Computed values

Calculations on an adsorbed Ru monomer on a pseudomorphic Co double layer on Cu(100) with RPBE (remark: the same calculation in r2SCAN+rVV10 missed its lab check on metal adatoms; the added element's arrangement is assumed) yield an adatom binding energy relative to the free atom (negative = bound) of -4.635 eV.
Calculations on an individual Re atom on the (110) surface of W with RPBE (remark: the same calculation in r2SCAN+rVV10 missed its lab check on metal adatoms) yield an adatom binding energy relative to the free atom (negative = bound) of -6.351 eV.
With RPBE, we obtain for a single W adatom on one pseudomorphic layer of Re grown on Ru(0001) (remark: the same calculation in r2SCAN+rVV10 missed its lab check on metal adatoms; the added element's arrangement is assumed) an adatom binding energy relative to the free atom (negative = bound) of -6.401 eV.
With r2SCAN+rVV10, we obtain for a single Ru atom adsorbed on Mo(110) precovered with a (2×1) half monolayer of O in threefold hollows (remark: this method missed its lab check on metal adatoms; the adatom is metastable, as it's lower once it enters or rearranges the surface) an adatom binding energy relative to the free atom (negative = bound) of -4.685 eV.
With r2SCAN+rVV10, we obtain for one Cu atom coadsorbed with 0.25 monolayer of I on Co(0001) (remark: this method missed its lab check on metal adatoms; the added element's arrangement is assumed) an adatom binding energy relative to the free atom (negative = bound) of -3.501 eV.